First-principles data

According to DFT (r2SCAN), CoPtGa₈ (space group Cmmm, No. 65) has a formation energy per atom of -0.18 eV per atom.

According to optPBE-vdW, ScAuIn (space group P6̄2m, No. 189) has a formation energy per atom of -0.64 eV per atom.